Computed values

CdAg2SiS4 [No. 31], Ge substitutional on Si, 1/4 substitution / r²SCAN+rVV10 / substitution energy: 1.07 eV